formula & space group & method & enthalpy of mixing ΔH$_{mix}$ from the Fm$\bar{3}$m end members PbS and HgS [meV per atom] \\
\hline
HgPbS2 & P4/mmm & PET-OMat-S (machine-learned potential) & 37.51 \\